First-principles data

crystalline V3HfN4 on amorphous HfO2
functional: r2SCAN
remark: a learned potential made the glass; this method failed its lab check
effective work function: 3.820 eV

film of Ga3Si on amorphous HfO2
functional: r2SCAN with HSE06 band edges
remark: a learned potential made the glass; doubtful
hole barrier: 3.974 eV